Computed values

intermetallic MgPd2Ag in F-43m was studied in DFT (PBEsol) (remark: without LO-TO splitting), where its highest-frequency Γ mode without LO–TO splitting equals 247 cm^-1. Mg2Cd3S3Te2 in R3m was studied in DFT (LDA) (remark: doubtful: the gap is so narrow that the bands may be inverted), where its reciprocal of the direction-averaged inverse hole effective mass equals 0.254 m_e. pyrochlore Bi2Ir2O7 was studied in mBEEF (remark: doubtful: it includes the strain energy of another functional's geometry), where its formation energy from the elements equals -1.0 eV atom⁻¹. stannite Cu2HgGeS4 in I-42m (-2% uniaxial strain along [100]) was studied in r²SCAN+D3(BJ)+SOC, where its energy relative to the unstrained structure equals 1.211 meV atom⁻¹ and its σ (uniaxial, tension positive) equals -0.974 GPa.